Calculated properties

## MgO in P6_3mc, no. 186
vdW-DF results
calculated E_g: 3.88 eV
expt.: MgO (Fm-3m): band gap = 7.6 eV

## In3NAsSb in Imm2, no. 44, substitutional P impurity at the N site, 1 of 5 replaced
HSE06 hybrid DFT results
DOS near E_F (about ±0.4 eV): 0.119 states/eV per atom

## ScTi3AsP in Amm2, no. 38
r2SCAN meta-GGA results
average volume per atom: 16.3 Å3/atom

## Sc3Ir2Ga3 in P31m, no. 157, substitutional Hf impurity at the Sc site, 1 of 9 replaced
HSE06 hybrid DFT results
ΔE_sub: -0.03 eV